Relaxed structures from a DFT study of interstitial Si in InAl3As4 (P-43m)

They can include metastable forms and reference structures, such as a clean host or a free molecule. Learned potentials proposed many of the starting structures, and made any amorphous part.

A periodic cell (Al18As24In6Si, charge +2), relaxed in r2SCAN:
49
Lattice="-5.7807 -5.7807 5.7807 -5.7807 5.7807 5.7807 -5.7807 0 -11.5614" pbc="T T T"
In -5.798 0.019 -11.537
As -10.037 -1.539 -7.274
As -7.297 1.47 -7.261
Al -8.741 2.961 -5.881
Al -8.683 -2.901 -5.75
In -5.698 -0.07 -5.833
As -10.058 -4.287 -4.244
As -13.05 -1.496 -4.225
As -7.28 -1.505 -4.235
As -10.053 1.483 -4.24
As -13.046 4.277 -4.246
Si -7.376 1.545 -4.086
Al -11.586 -2.929 -2.875
Al -14.443 0.026 -2.877
Al -8.797 -0.191 -2.751
Al -2.863 -0.031 -2.838
Al -11.582 2.889 -2.845
As -7.28 -4.285 -1.47
As -4.23 -1.548 -1.485
As -13.06 1.492 -1.453
As -7.278 1.483 -1.469
As -10.013 4.22 -1.515
As -10.13 -1.628 -1.383
In -5.7 -0.068 0.024
In -11.542 0.011 0.029
Al -8.682 2.894 0.05
Al -8.633 -2.922 0.071
As -7.274 -1.489 1.532
As -10.05 1.49 1.54
As -4.266 1.507 1.52
As -7.274 4.272 1.514
As -10.047 -4.303 1.56
As -13.068 -1.516 1.556
Al -5.776 -2.897 2.911
Al -14.467 0.019 2.941
Al -8.617 0.034 2.926
Al -2.909 -0.027 2.903
Al -11.543 2.877 2.942
Al -5.78 2.882 2.894
Al -11.4 -2.792 3.018
As -7.288 -4.266 4.295
As -7.239 1.516 4.325
As -9.968 -1.424 4.376
Al -8.635 -2.895 5.829
In -5.771 -0.071 5.761
In -11.551 0.028 5.836
Al -8.641 2.877 5.824
As -10.042 1.523 7.316
As -10.103 -1.447 10.025

A periodic cell (Al18As24In6Si, charge +1, atomic moments summing to 0.4 μB), relaxed in r2SCAN with forces of up to 0.23 eV/Å left:
49
Lattice="-5.7807 -5.7807 5.7807 -5.7807 5.7807 5.7807 -5.7807 0 -11.5614" pbc="T T T"
Al -8.624 0.014 -8.672
As -9.993 -1.512 -7.316
As -7.187 1.485 -7.31
Al -8.62 -2.899 -5.829
In -5.737 -0.017 -5.763
Al -8.578 2.89 -5.842
As -9.985 1.5 -4.39
As -9.985 -4.265 -4.308
As -7.195 -1.579 -4.311
As -13.005 -1.51 -4.268
Al -8.584 -0.066 -2.997
Al -11.57 2.926 -3.025
Al -11.479 -2.889 -2.91
Al -14.39 0.008 -2.916
Al -5.762 -2.892 -2.795
Al -2.861 0.055 -2.825
As -9.967 4.317 -1.572
As -7.266 -4.288 -1.465
As -15.756 -1.483 -1.508
As -9.985 -1.499 -1.509
As -4.267 -1.458 -1.477
As -12.997 1.515 -1.539
As -7.2 1.53 -1.517
Si -9.692 1.833 -1.525
Al -8.638 -2.892 0.019
In -17.269 0.016 -0.025
In -11.489 0.025 0.025
In -5.761 -0.023 0.098
Al -8.603 2.905 0.353
As -1.492 -1.449 1.444
As -10.018 -4.286 1.506
As -13.008 -1.515 1.474
As -4.247 1.517 1.542
As -7.276 -1.521 1.551
As -7.184 4.363 1.624
As -10.041 1.444 1.725
Al -14.35 0.035 2.821
Al -11.492 -2.853 2.859
Al -5.731 -2.901 2.889
Al -8.612 -0.048 3.013
Al -5.717 2.894 2.953
As -7.231 -4.246 4.306
As -10.016 -1.554 4.336
As -7.244 1.518 4.313
In -5.745 -0.046 5.738
Al -8.62 -2.909 5.83
In -11.502 0.006 5.779
Al -8.656 2.909 5.777
As -10.009 1.51 7.28

A periodic cell (Al18As24In6Si, charge +1, atomic moments summing to 0.4 μB), relaxed in r2SCAN with forces of up to 0.23 eV/Å left:
49
Lattice="-5.7807 -5.7807 5.7807 -5.7807 5.7807 5.7807 -5.7807 0 -11.5614" pbc="T T T"
As -7.297 1.484 -7.297
In -5.798 -0.016 -5.794
Al -8.681 2.863 -5.796
Al -8.557 -2.905 -5.737
As -10.088 -4.309 -4.303
As -10.054 1.457 -4.308
As -7.265 -1.495 -4.234
As -13.11 4.186 -4.211
Al -11.574 -2.927 -2.9
Al -14.394 -0.056 -2.878
Al -3.025 -0.073 -2.893
Al -8.682 -0.008 -2.878
Al -11.501 2.849 -2.889
Al -5.824 2.873 -2.881
As -7.325 -4.313 -1.491
As -4.341 -1.574 -1.466
As -10.065 -1.546 -1.538
As -12.948 1.457 -1.494
As -7.316 1.494 -1.49
As -10.061 4.268 -1.502
Al -8.732 -2.936 -0.017
In -11.519 -0.086 0.033
In -0.139 -0.088 0.043
In -5.813 -0.014 -0.004
Al -8.705 2.865 0.009
As -10.108 -4.292 1.508
As -13.094 -1.537 1.498
As -7.416 -1.459 1.455
As -10.097 1.495 1.517
As -4.338 1.461 1.543
As -7.352 4.227 1.553
Al -6.063 -2.884 2.842
Al -14.468 -0.028 2.877
Al -8.743 0.012 2.923
Al -2.884 -0.005 2.88
Al -11.6 2.84 2.918
Al -5.824 2.857 2.919
Si -4.392 -4.072 4.147
As -7.496 -4.349 4.298
As -10.112 -1.509 4.298
As -4.283 -1.506 4.267
As -7.314 1.465 4.308
As -4.312 4.257 4.288
Al -8.786 -2.922 5.809
In -11.66 -0.07 5.814
In -5.838 -0.042 5.821
Al -8.691 2.864 5.793
As -7.317 -1.582 7.272
As -10.095 1.481 7.282

A periodic cell (Al18As24In6Si), relaxed in r2SCAN with forces of up to 0.10 eV/Å left:
49
Lattice="-5.7807 -5.7807 5.7807 -5.7807 5.7807 5.7807 -5.7807 0 -11.5614" pbc="T T T"
As -7.248 -1.496 -9.983
Al -8.655 -0.011 -8.642
As -7.22 1.507 -7.351
As -9.959 -1.486 -7.167
Al -8.647 2.852 -5.886
Al -8.548 -2.874 -5.756
In -11.554 0.005 -5.759
In -5.635 0.108 -5.83
As -10.021 -4.288 -4.356
As -7.152 -1.42 -4.326
As -10.036 1.566 -4.332
As -4.29 1.467 -3.997
Al -11.6 -2.903 -3.054
Al -8.61 0.087 -3.017
Al -14.419 -0.011 -2.853
Al -11.522 2.88 -2.855
Al -2.961 -0.113 -2.681
As -10.164 -1.369 -1.805
As -12.994 1.471 -1.469
As -7.283 1.464 -1.462
As -9.986 4.274 -1.518
As -4.366 -1.62 -1.338
Al -8.603 -2.936 -0.964
In -11.491 -0.041 0.037
Al -8.62 2.885 0.008
In -5.87 -0.062 0.125
Si -7.929 -3.413 1.189
As -13.003 -1.654 1.398
As -9.954 1.468 1.485
As -4.308 1.476 1.554
As -7.357 4.263 1.599
As -7.203 -1.326 2.002
Al -14.465 -0.167 2.649
Al -11.446 2.904 2.769
Al -5.806 2.883 2.918
Al -11.571 -2.832 3.041
Al -5.718 -2.907 3.112
Al -8.797 0.079 3.171
As -12.922 1.273 3.772
As -7.35 -4.291 4.388
As -7.296 1.578 4.396
As -10.262 -1.368 4.514
Al -8.79 -2.867 5.802
In -5.789 5.75 5.783
Al -8.662 2.892 5.931
In -11.904 0.357 6.044
As -7.34 -1.495 7.235
As -10.025 1.536 7.426
As -10.054 -1.508 10.042

A periodic cell (Al18As24In6Si, charge -2), relaxed in r2SCAN with forces of up to 0.11 eV/Å left:
49
Lattice="-5.7807 -5.7807 5.7807 -5.7807 5.7807 5.7807 -5.7807 0 -11.5614" pbc="T T T"
Al -8.507 -0.033 -8.633
As -10.052 4.158 -7.262
As -9.924 -1.417 -7.22
As -7.206 1.49 -7.224
Al -8.732 -2.964 -5.702
In -11.561 -0.106 -5.686
In -5.741 -0.035 -5.683
Al -8.668 2.844 -5.736
As -10.279 -4.431 -4.446
As -7.27 -1.587 -4.25
As -10.047 1.467 -4.248
As -13.038 4.164 -4.223
As -13.085 -1.475 -4.105
Al -11.515 -2.956 -2.921
Al -8.639 -0.038 -2.936
Al -11.531 2.84 -2.824
Al -14.449 -0.024 -2.723
As -10.061 -1.473 -1.576
As -7.235 1.426 -1.575
As -7.435 -4.346 -1.538
As -4.39 -1.935 -1.351
As -13.06 1.503 -1.416
As -10.038 4.226 -1.433
Al -8.678 -2.821 -0.06
In -5.7 -0.031 -0.051
In -11.61 -0.104 0.004
Al -8.706 2.647 -0.041
As -10.278 -3.924 1.423
As -13.185 -1.472 1.545
As -7.256 -1.469 1.493
As -10.091 1.353 1.515
As -4.1 1.362 1.465
As -7.177 3.686 1.487
Al -8.293 -4.679 2.539
Al -14.634 0.038 2.828
Al -5.632 -2.735 2.912
Al -5.619 2.58 2.94
Al -11.643 2.677 2.887
Al -11.628 -2.685 3.016
Al -8.723 -0.103 3.003
Si -8.214 4.694 3.391
As -7.255 1.371 4.36
As -7.176 -3.716 4.472
As -10.299 -1.273 4.527
In -6.347 5.456 5.249
Al -8.789 -2.651 5.888
Al -8.657 2.668 5.941
In -12.245 0.35 6.453
As -10.051 1.405 7.463

A periodic cell (Al36As48In12Si, charge -2), relaxed in r2SCAN:
97
Lattice="5.7807 11.5614 5.7807 5.7807 5.7807 -11.5614 -5.7807 11.5614 -5.7807" pbc="T T T"
Al 2.916 11.613 -14.347
As 1.5 15.846 -13.058
As 1.791 21.738 -12.988
As 4.395 12.871 -12.829
Al 2.929 14.399 -11.603
In -0.024 17.373 -11.599
In -0.049 11.593 -11.539
Al 2.961 20.21 -11.506
In 5.793 23.176 -11.505
In 6.061 11.031 -11.01
In 5.354 6.403 -10.938
As 3.689 10.25 -10.192
As 1.413 13.198 -10.089
As 4.255 15.834 -10.064
As -1.568 15.895 -10.083
As 1.483 18.858 -10.069
As 7.311 13.102 -10.006
As 7.268 18.855 -10.019
As 4.258 21.657 -10.035
As 7.311 24.657 -9.995
Si 6.801 9.144 -9.182
Al 4.62 8.27 -9.116
Al -0.044 14.545 -8.722
Al 5.758 14.455 -8.668
Al 2.872 17.339 -8.687
Al 8.66 17.326 -8.663
Al 5.724 20.247 -8.687
Al 2.839 23.142 -8.664
Al 5.753 26.015 -8.654
Al 2.64 11.68 -8.625
As -1.426 13.066 -7.383
As 7.153 21.665 -7.353
As 4.218 13.062 -7.309
As 7.25 15.834 -7.266
As 1.487 15.864 -7.288
As 4.228 18.858 -7.297
As 9.989 18.879 -7.335
As 1.467 21.628 -7.277
As 4.217 24.653 -7.275
As 1.406 10.065 -7.229
As 3.931 7.153 -7.099
In 5.74 11.5 -5.864
Al -2.71 14.493 -5.897
Al 8.471 20.213 -5.89
Al 2.845 14.442 -5.781
Al 8.653 14.446 -5.762
In 5.709 17.327 -5.778
In 0.064 17.432 -5.757
Al 2.883 20.262 -5.766
Al 2.724 8.673 -5.675
In -0.095 11.557 -5.72
As -3.773 12.99 -4.366
As 4.24 10.049 -4.292
As 7.214 13.035 -4.313
As 1.472 13.058 -4.263
As 4.208 15.826 -4.268
As -1.437 15.906 -4.297
As 7.196 18.82 -4.262
As 1.399 7.271 -4.187
As -1.481 9.953 -4.219
As 9.99 15.787 -4.224
As 1.516 18.938 -4.211
As 4.233 21.652 -4.249
Al 2.841 5.79 -2.875
Al 5.754 8.676 -2.894
Al 2.844 11.531 -2.88
Al 5.693 14.394 -2.9
Al 0.002 14.481 -2.882
Al 8.525 17.233 -2.856
Al 2.866 17.365 -2.862
Al -2.737 17.471 -2.872
Al 5.716 20.233 -2.878
Al -2.751 11.478 -2.82
Al 0.105 20.405 -2.761
Al 2.819 23.098 -2.798
Al -0.099 8.544 -2.744
As 1.513 4.237 -1.523
As 4.261 7.292 -1.503
As 1.48 10.015 -1.494
As 4.199 13.045 -1.49
As -1.45 13.065 -1.459
As 7.127 15.766 -1.473
As 1.483 15.862 -1.469
As 4.203 18.89 -1.466
As -1.409 18.961 -1.469
As 1.347 21.89 -1.261
Al 2.89 8.672 0.02
In 0.036 11.543 0.038
In 5.748 11.58 0.024
Al 2.861 14.466 0.038
Al 8.603 14.456 0.015
In 5.7 17.357 0.028
Al 2.784 20.331 -0.004
As 4.281 10.046 1.533
As 7.269 13.059 1.536
As 4.225 15.856 1.549
Al 5.747 14.449 2.889

A periodic cell (Al36As48In12Si, charge -2), relaxed in r2SCAN:
97
Lattice="5.7807 11.5614 5.7807 5.7807 5.7807 -11.5614 -5.7807 11.5614 -5.7807" pbc="T T T"
As 1.307 18.69 -16.023
Al 2.794 17.416 -14.527
Al -0.013 14.465 -14.448
Al 2.887 23.076 -14.425
As 4.255 13.081 -13.065
As 1.501 15.86 -13.074
As 4.242 18.844 -13.075
As 4.276 24.56 -13.022
In 5.728 11.517 -11.569
In -0.055 11.624 -11.552
Al 2.874 14.471 -11.558
In 5.781 17.346 -11.552
In 0.001 17.373 -11.56
Al 2.88 20.232 -11.543
In 5.759 23.075 -11.508
Al 2.831 8.863 -11.441
As 7.076 19.144 -10.187
As -1.497 15.832 -10.09
As 7.271 24.641 -10.055
As 7.234 12.985 -10.043
As 1.489 13.088 -10.039
As 4.275 15.838 -10.044
As 1.497 18.872 -10.023
As 4.155 21.683 -10.005
As 4.252 10.134 -9.933
Al 5.808 8.597 -8.739
Al 5.697 14.338 -8.69
Al -0.021 14.458 -8.657
Al 2.882 17.346 -8.66
Al 2.834 11.59 -8.6
Al 0.075 20.325 -8.581
Al 5.669 20.346 -8.65
Al 2.746 23.048 -8.516
As 4.256 7.294 -7.302
As 1.46 10.045 -7.27
As 7.253 10.014 -7.291
As -1.539 13.079 -7.28
As 1.496 15.831 -7.277
As 4.256 18.871 -7.288
As 7.231 21.688 -7.271
As 4.233 24.642 -7.319
As 4.207 13.055 -7.227
As 7.174 15.522 -7.169
As 10.204 19.406 -7.097
As 1.292 21.777 -7.025
In 10.987 17.012 -6.343
In 5.827 17.36 -5.852
In -0.015 5.836 -5.8
Al -2.904 8.69 -5.773
Al 2.886 8.672 -5.779
In 5.756 11.529 -5.771
In -0.037 11.572 -5.774
In -0.028 17.328 -5.777
Al 2.817 20.285 -5.828
Al 8.652 14.292 -5.659
Al -2.977 14.392 -5.734
Al 2.871 14.47 -5.736
As 1.504 7.306 -4.269
As 4.269 10.025 -4.255
As -1.533 10.073 -4.253
As 1.48 13.062 -4.254
As -1.534 15.805 -4.283
As 4.345 15.835 -4.304
As 1.609 18.748 -4.334
As 7.286 18.857 -4.285
As 4.257 21.618 -4.3
As 7.244 12.963 -4.189
As 10.003 15.804 -4.248
Al 0.137 3.055 -2.912
Al 2.946 5.801 -2.929
Al -0.011 8.69 -2.879
Al 2.89 11.55 -2.894
Al 5.782 14.425 -2.894
Al -0.018 14.462 -2.874
Al 2.95 17.311 -2.932
Al 8.654 17.331 -2.884
Al 0.128 20.009 -2.871
Al 5.753 20.238 -2.913
Al 2.891 23.116 -2.899
As 4.322 7.267 -1.581
As 4.238 13.089 -1.563
As 1.491 15.907 -1.556
As 1.52 21.576 -1.55
As 1.604 4.379 -1.483
As 1.516 10.042 -1.476
As 7.254 15.852 -1.499
As 4.25 18.874 -1.528
Al 2.83 8.478 -0.067
Al 2.874 14.519 -0.081
Al 8.669 14.454 -0.021
In 5.156 11.962 0.628
As 4.361 9.537 1.434
As 7.344 13.106 1.522
As 4.279 15.882 1.473
Al 3.321 12.692 2.492
Al 2.883 17.355 2.882
Si 3.367 10.512 3.36

A periodic cell (Al18As24In6Si, charge +2), relaxed in r2SCAN with forces of up to 0.12 eV/Å left:
49
Lattice="-5.7807 -5.7807 5.7807 -5.7807 5.7807 5.7807 -5.7807 0 -11.5614" pbc="T T T"
As -7.244 1.491 -7.347
Al -8.688 -2.908 -5.859
Al -8.676 2.889 -5.851
In -5.933 -0.168 -5.676
As -10.079 -4.305 -4.345
As -10.048 1.511 -4.331
As -7.39 -1.615 -4.222
Al -11.666 -2.78 -3.068
Al -2.857 -0.015 -2.955
Al -11.57 2.899 -2.968
Al -8.679 0.033 -2.929
As -10.07 -1.505 -1.551
As -4.277 -1.483 -1.568
As -13.06 1.509 -1.563
As -7.28 1.507 -1.554
As -10.061 4.306 -1.555
Si -10.13 -4.304 -1.528
As -7.267 -4.302 -1.534
Al -8.566 -2.801 0.035
In -11.584 0.025 -0.038
In -5.744 0.033 -0.049
Al -8.648 2.902 -0.043
As -10.058 -4.297 1.413
As -13.02 -1.564 1.404
As -10.056 1.509 1.436
As -7.228 -1.432 1.503
As -4.245 1.523 1.464
As -7.272 4.256 1.463
Al -11.552 -2.903 2.837
Al -5.763 -2.883 2.849
Al -14.356 -0.081 2.751
Al -2.881 -0.023 2.809
Al -5.762 2.889 2.843
Al -8.667 0.038 2.851
Al -11.528 2.875 2.86
As -7.279 -4.267 4.214
As -10.05 -1.505 4.189
As -4.267 -1.491 4.234
As -7.284 1.535 4.218
Al -8.682 -2.892 5.699
In -5.773 0.04 5.695
Al -8.684 2.894 5.709
In -5.83 5.723 5.703
In -11.536 -0.06 5.763
As -7.348 -1.422 7.156
As -10.075 1.527 7.212
As -7.304 4.252 7.224
Al -8.696 0.043 8.606
As -10.034 -1.494 9.994

A periodic cell (Al18As24In6Si), relaxed in r2SCAN:
49
Lattice="-5.7807 -5.7807 5.7807 -5.7807 5.7807 5.7807 -5.7807 0 -11.5614" pbc="T T T"
As -7.314 1.518 -7.446
In -5.376 0.269 -6.23
Al -8.59 -2.682 -5.85
Al -8.715 2.767 -5.909
In -11.508 -5.733 -5.719
As -7.135 -1.263 -4.48
As -10.131 -3.898 -4.392
As -10.095 1.457 -4.346
Al -5.75 -2.658 -3.017
Al -8.649 -0.017 -2.974
Al -11.729 2.67 -2.963
Al -11.687 -2.694 -2.94
Al -2.811 0.034 -2.88
Al -5.729 2.752 -2.912
Al -8.729 4.719 -2.879
Si -9.246 -4.652 -2.329
As -7.194 -3.867 -1.461
As -10.097 -1.406 -1.521
As -4.226 -1.427 -1.525
As -13.256 1.442 -1.511
As -7.286 1.454 -1.517
As -10.292 3.723 -1.345
In -5.768 0.001 -0.002
In -11.62 0.09 -0.016
Al -8.688 -2.7 0.073
Al -8.663 2.692 0.102
As -12.922 -1.797 1.294
As -7.317 4.289 1.439
As -9.942 -4.274 1.499
As -4.302 1.543 1.476
As -7.298 -1.381 1.581
As -10.129 1.459 1.611
Al -2.916 0.015 2.795
Al -5.814 -2.848 2.875
Al -5.831 2.91 2.852
Al -8.727 0.009 2.976
As -4.287 -1.449 4.186
As -7.25 -4.24 4.316
As -10.133 -1.524 4.264
As -7.332 1.552 4.259
As -4.343 4.266 4.271
In -5.82 0.003 5.688
In -11.662 0.058 5.669
Al -8.714 -2.859 5.768
Al -8.695 2.925 5.759
As -7.408 -1.372 7.22
As -10.157 1.547 7.216
As -7.279 4.271 7.267
Al -8.846 0.012 8.624

A periodic cell (Al36As48In12Si, charge +2), relaxed in r2SCAN:
97
Lattice="5.7807 11.5614 5.7807 5.7807 5.7807 -11.5614 -5.7807 11.5614 -5.7807" pbc="T T T"
As 1.487 15.849 -13.072
Al 2.864 14.478 -11.553
In 0.005 17.323 -11.526
Al 2.926 20.192 -11.539
As 4.308 10.047 -10.069
As 1.524 13.052 -10.066
As 4.287 15.825 -10.065
As 4.282 21.611 -10.056
As -1.513 15.816 -10.049
As 1.512 18.838 -10.049
Al 2.895 11.56 -8.658
Al 5.766 14.447 -8.654
Al 0.035 14.455 -8.699
Al 2.902 17.324 -8.671
Al 0.019 20.24 -8.676
Al 5.784 20.216 -8.669
Al 2.893 23.105 -8.667
Al 5.779 26.004 -8.672
Al 5.676 8.56 -8.563
As -1.435 12.995 -7.372
As 1.518 10.035 -7.299
As 7.286 10.044 -7.271
As 4.255 13.076 -7.29
As 1.505 15.829 -7.284
As 7.282 15.825 -7.291
As 4.268 18.841 -7.299
As 1.507 21.613 -7.279
As 7.285 21.614 -7.284
As 4.268 24.628 -7.297
As 4.197 7.215 -7.223
Al -2.774 14.338 -5.891
Al 2.869 8.673 -5.752
In 0.041 11.542 -5.781
In 5.747 11.601 -5.765
Al 2.891 14.459 -5.767
Al 8.657 14.47 -5.758
In 5.778 17.344 -5.791
In 0.022 17.381 -5.821
Al 2.893 20.218 -5.79
Al 8.663 20.205 -5.802
In 5.775 23.124 -5.789
Al 2.885 25.999 -5.785
As 1.501 7.271 -4.263
As 4.284 10.049 -4.283
As -1.503 10.068 -4.299
As -4.27 13.052 -4.276
As 1.518 13.057 -4.273
As 7.296 13.055 -4.271
As -1.484 15.826 -4.282
As 4.288 15.833 -4.28
As 10.065 15.843 -4.269
As 1.515 18.836 -4.269
As 7.295 18.841 -4.278
As 4.287 21.598 -4.296
Al 2.909 5.78 -2.89
Al 0.015 8.697 -2.921
Al -2.856 11.539 -2.863
Al 2.897 11.543 -2.884
Al 0.027 14.411 -2.86
Al 5.777 14.438 -2.892
Al 2.9 17.324 -2.892
Al 8.637 17.303 -2.898
Al 5.781 20.218 -2.901
Al 0.027 20.251 -2.908
Al 2.888 23.083 -2.93
Al -2.79 17.432 -2.794
As -1.604 7.378 -1.61
As 1.5 4.265 -1.476
As 4.277 7.295 -1.53
As 1.503 10.045 -1.499
As -1.497 13.055 -1.502
As 4.268 13.061 -1.518
As 1.511 15.829 -1.504
As 7.272 15.817 -1.499
As 4.27 18.848 -1.517
As -1.446 18.913 -1.451
As 1.518 21.623 -1.502
In -0.131 5.927 -0.134
Al 2.912 8.666 -0.019
In 0.018 11.556 0.013
In 5.776 11.563 -0.008
Al 2.898 14.435 0
In 0.021 17.322 0.015
In 5.777 17.343 -0.011
Al 2.895 20.223 -0.006
Si 1.501 4.257 1.489
As 1.511 7.262 1.505
As 4.277 10.045 1.495
As 1.514 13.065 1.51
As 7.289 13.061 1.511
As 4.283 15.833 1.498
As 1.507 18.853 1.502
Al 2.879 11.535 2.873
Al 5.764 14.424 2.879
Al 2.86 17.311 2.855
As 4.253 13.06 4.249
In 5.742 11.546 5.736

A periodic cell (Al36As48In12Si, charge +4), relaxed in r2SCAN:
97
Lattice="5.7807 11.5614 5.7807 5.7807 5.7807 -11.5614 -5.7807 11.5614 -5.7807" pbc="T T T"
As 1.474 18.859 -15.824
Al 2.888 17.336 -14.406
As 4.225 13.092 -13.107
As 1.49 15.808 -13.087
As 4.239 24.611 -13.088
Al 2.906 20.189 -11.561
In 5.755 23.116 -11.584
Al 2.896 14.463 -11.547
In 0.115 17.215 -11.423
As 1.495 13.068 -10.066
As 4.273 15.85 -10.063
As 4.257 21.615 -10.078
As 7.265 24.611 -10.065
As 4.361 10.034 -10.039
As 7.29 13.087 -10.034
As -1.542 15.81 -10.044
As 1.507 18.872 -10.031
Al 2.82 8.675 -8.676
Si 5.9 8.676 -8.666
Al 5.774 14.479 -8.683
Al 2.886 17.328 -8.665
Al 5.773 20.229 -8.703
Al 2.877 23.091 -8.675
Al 5.765 25.97 -8.678
Al 2.898 11.693 -8.623
Al 0.004 14.456 -8.648
Al -0.004 20.231 -8.633
As 4.365 7.306 -7.319
As 7.263 10.043 -7.292
As -1.563 13.088 -7.309
As 4.293 13.118 -7.255
As 1.491 15.848 -7.277
As 7.303 15.836 -7.297
As 4.24 18.894 -7.308
As 1.49 21.623 -7.276
As 7.262 21.642 -7.3
As 4.252 24.614 -7.304
As 1.457 10.093 -7.249
In 5.626 17.225 -5.921
Al 8.66 20.195 -5.924
In 5.764 11.579 -5.769
Al 8.651 14.415 -5.798
Al -2.898 14.503 -5.775
Al 2.87 14.481 -5.769
In 11.524 17.345 -5.801
In -0.004 17.365 -5.781
Al 2.845 20.231 -5.773
In 5.76 23.136 -5.789
Al 2.883 25.983 -5.792
Al 2.903 8.719 -5.647
In -0.146 11.708 -5.65
As 1.496 7.274 -4.28
As -1.55 10.039 -4.272
As 1.53 13.078 -4.255
As 7.293 13.052 -4.276
As -1.491 15.834 -4.288
As 10.073 15.792 -4.317
As 7.237 18.818 -4.31
As 1.486 18.858 -4.262
As 4.232 21.651 -4.303
As 4.303 10.088 -4.234
As 4.261 15.835 -4.241
Al 2.894 5.787 -2.881
Al 0.006 8.694 -2.893
Al 2.885 11.563 -2.855
Al 5.785 14.431 -2.899
Al 0 14.459 -2.883
Al 8.672 17.201 -2.94
Al -2.882 17.325 -2.934
Al 2.846 17.34 -2.893
Al -0.035 20.23 -2.893
Al 5.613 20.24 -2.895
Al 2.839 23.121 -2.895
As 1.489 4.257 -1.53
As 4.259 7.287 -1.507
As 1.494 10.058 -1.499
As -1.504 13.064 -1.517
As 4.268 13.085 -1.509
As 1.491 15.836 -1.505
As 7.276 15.832 -1.491
As 4.223 18.837 -1.491
As 1.475 21.623 -1.503
In 0.111 5.933 -0.141
Al 2.892 8.682 -0.008
In 0.001 11.569 -0.001
In 5.757 11.565 -0.008
Al 2.877 14.452 -0.013
In 5.762 17.349 -0.011
Al 2.837 20.23 -0.002
As 4.266 10.055 1.494
As 1.5 13.076 1.495
As 7.271 13.069 1.491
As 4.268 15.84 1.48
Al 2.87 11.554 2.846
Al 5.767 14.456 2.845
Al 2.879 17.326 2.854
As 4.279 13.05 4.219

A periodic cell (Al36As48In12Si), relaxed in r2SCAN:
97
Lattice="5.7807 11.5614 5.7807 5.7807 5.7807 -11.5614 -5.7807 11.5614 -5.7807" pbc="T T T"
Al 2.838 16.348 -14.402
Si 2.264 18.5 -13.802
As 1.313 15.279 -12.899
In 0.285 17.476 -11.854
Al 2.899 8.669 -11.563
Al -2.857 14.501 -11.524
Al 2.88 20.353 -11.506
Al 2.931 14.233 -11.448
As -1.364 15.934 -10.192
As 4.225 10.115 -10.073
As 4.261 15.825 -10.103
As 1.467 12.988 -9.959
As 1.541 18.873 -10.044
As 4.275 21.684 -9.999
Al 0.023 8.67 -8.693
Al 5.732 8.784 -8.676
Al -0.021 14.499 -8.713
Al 5.785 14.465 -8.695
Al 2.891 17.331 -8.687
Al 5.773 20.236 -8.68
Al 5.65 25.783 -8.725
Al 2.859 11.526 -8.616
Al 2.817 23.097 -8.641
As 4.26 7.31 -7.34
As 7.275 10.142 -7.283
As -1.51 13.088 -7.32
As 4.26 13.09 -7.321
As 7.292 15.843 -7.302
As 1.496 15.85 -7.3
As 4.27 18.846 -7.309
As 1.46 21.583 -7.281
As 7.291 21.601 -7.294
As 1.486 10.031 -7.245
As 4.16 24.554 -7.249
Al -2.828 14.566 -5.871
Al 2.908 8.654 -5.785
In -0.016 11.607 -5.791
In 5.769 11.629 -5.783
Al 2.884 14.454 -5.813
Al 8.678 14.463 -5.789
In 0.019 17.407 -5.821
In 5.786 17.353 -5.803
Al 2.897 20.233 -5.795
In 5.781 23.114 -5.794
In -5.73 11.564 -5.738
As -1.361 9.797 -4.434
As -4.33 13.354 -4.401
As 1.578 7.223 -4.303
As 4.286 10.067 -4.303
As 1.515 13.073 -4.285
As 7.294 13.09 -4.269
As 4.289 15.821 -4.318
As 10.085 15.819 -4.268
As -1.477 15.912 -4.317
As 7.302 18.836 -4.29
As 1.523 18.868 -4.28
As 4.281 21.609 -4.283
Al 2.98 5.731 -2.967
Al 0.088 14.579 -2.969
Al 0.092 8.541 -2.896
Al 5.763 8.656 -2.91
Al 2.893 11.545 -2.909
Al 5.781 14.456 -2.895
Al 2.921 17.331 -2.949
Al 8.675 17.328 -2.898
Al 0.006 20.246 -2.902
Al 2.895 23.113 -2.901
As 1.531 4.309 -1.582
As 4.311 18.799 -1.584
As -1.47 7.229 -1.516
As 4.249 7.3 -1.541
As 1.487 10.051 -1.53
As 4.269 13.06 -1.529
As 7.296 15.827 -1.514
As 1.567 15.871 -1.523
As -1.499 18.87 -1.518
As 1.52 21.612 -1.496
As -1.371 13.391 -1.441
In -0.045 11.573 -0.062
Al 2.885 20.104 -0.097
In 0.044 5.745 -0.004
Al 2.894 8.684 -0.014
In 5.79 11.582 -0.005
Al 2.897 14.437 -0.014
In -0.019 17.308 -0.043
In 5.791 17.326 -0.014
As 1.508 7.306 1.483
As 4.281 10.073 1.493
As 1.484 13.062 1.48
As 7.307 13.074 1.503
As 4.286 15.813 1.492
As 1.508 18.781 1.461
Al 2.895 5.817 2.876
Al 2.895 11.572 2.882
Al 5.797 14.437 2.885
Al 2.899 17.303 2.878
As 4.299 13.059 4.289
